{"compound": "barium yttrium tantalate", "space_group": "C2/m", "method": "vdW-DF-cx", "remark": "doubtful: it includes the strain energy of another functional's geometry", "formation energy [eV per atom]": -3.60}
{"compound": "D03 Fe3Ga", "space_group": "Fm-3m", "method": "LDA", "lowest optical phonon at the zone centre (negative if imaginary) [cm⁻¹]": 212.2}